First-principles data

[r2SCAN] CdReF6 [R-3, #148]: largest sphere-integrated spin magnetisation = 1.49 μB
[r2SCAN] Ti4CoGa3 [Pmm2, #25]: largest sphere-integrated spin magnetisation = 1.05 μB
[r2SCAN+rVV10] Rb3Y2NpSe6 [C2/m]: largest sphere-integrated spin magnetisation = 3.74 μB
[r2SCAN] ZrTiCr2Fe2 [Cm, #8]: largest sphere-integrated spin magnetisation = 2.38 μB
[r2SCAN+rVV10] GdBiO2Br2 [P4mm, #99]: largest sphere-integrated spin magnetisation = 6.86 μB
[r2SCAN] La2MnO2Se2 [Cmc2_1, #36]: largest sphere-integrated spin magnetisation = 4.23 μB, average spin splitting in the highest 1 eV of occupied states = 0.006 eV, average spin splitting in the lowest 1 eV of unoccupied states = 0.004 eV, altermagnetic stabilisation energy, min E_other − min E_AM = 0.0 meV per magnetic atom
[r2SCAN] Zr2CoZn [P4/mmm, #123]: largest sphere-integrated spin magnetisation = 1.62 μB
[r2SCAN+U] NiAl2TeO6 [C2/c, #15]: largest sphere-integrated spin magnetisation = 1.70 μB
[r2SCAN] Ta4V2Si3C3 [C2/c]: largest sphere-integrated spin magnetisation = 0.30 μB
[r2SCAN] FeAl2S4 [I-42m, #121]: largest sphere-integrated spin magnetisation = 3.28 μB
[r2SCAN+U] kieserite-type CoSeO4·H2O: largest sphere-integrated spin magnetisation = 2.62 μB, altermagnetic stabilisation energy, min E_other − min E_AM = -4.1 meV per magnetic atom
[r2SCAN] Hf5Mn4Rh [P4/mmm, #123]: largest sphere-integrated spin magnetisation = 3.01 μB